Computed values

Compound, Symmetry, System, Functional, Remark, Result
BaIrAgIn2, I4mm, -, SevenNet-0 (machine-learned potential), doubtful: it relaxed to a cell whose proportions differ from the given one's by over 8%, volume per atom 27.0 Å³ per atom
Sn₃AlV₁₂, "Pmmm, no. 47", "ε_biax = +2.25% in the (100) plane, all other strains zero", GGA-PBE, -, calculated band gap Eg 0.00 eV
V2S3Se, P-3m1, -, PET-OMat-S (machine-learned potential), doubtful: it includes the strain energy of another functional's geometry, formation energy -0.81 eV per atom
Os₄YSb₁₂, "Im-3, no. 204", -, GGA-PBE, -, volume per atom 24.6 Å³ per atom